Simulation summary

## β-TeO$_2$ in Pbca, no. 61, Li interstitial
r2SCAN+rVV10 with HSE06 band edges results
remark: further charges may be stable
zero-phonon transition energy for hole capture by the q = 0 defect: 2.95 eV
reorganisation energy λ for hole capture by a centre of charge 0: 1.69 eV
mean phonon energy ħω for hole capture at q = 0: 43 meV
HR factor S, lower limit (h⁺ capture, charge state 0): 39.5
classical barrier ΔE$_b$ for non-radiative hole capture in the 0 charge state: 0.23 eV
emission peak energy for radiative hole capture in charge state 0: 1.26 eV

## InP, P-on-In antisite
DD-RSH-CAM results
zero-phonon transition energy for hole capture by the q = +1 defect: 0.97 eV
reorganisation energy λ for hole capture by a centre of charge +1: 0.32 eV
mean phonon energy ħω for hole capture at q = +1: 32 meV
HR factor S, lower limit (h⁺ capture, charge state +1): 10.0
classical barrier ΔE$_b$ for non-radiative hole capture in the +1 charge state: 0.34 eV
emission peak energy for radiative hole capture in charge state +1: 0.66 eV

## Li2B6O9F2 in Cc, Mg on Li's site, site 4a at 0.08 0.25 0.17
HSE06 results
(1+/1-) defect level above the top of the valence band: 5.76 eV
(1+/1-) defect level below the bottom of the conduction band: 2.35 eV
(1-/3-) defect level above the top of the valence band: 7.36 eV
(1-/3-) defect level below the bottom of the conduction band: 0.75 eV

## kesterite-type Ag$_2$ZnGeSe$_4$, Sr replacing Ag, Wyckoff position 2c at (0, 0.5, 0.25)
r2SCAN with HSE06 band edges results
(1+/0) defect level above the top of the valence band: 1.25 eV
(1+/0) defect level below the bottom of the conduction band: 0.01 eV